Q: What does HISS+SOC give for YPt2B2C (I4/mmm) (ε_[001] = -1%, uniaxial)?
A: The density of states N(E) averaged over approximately EF ± 0.2 eV is 0.247 states/eV per atom.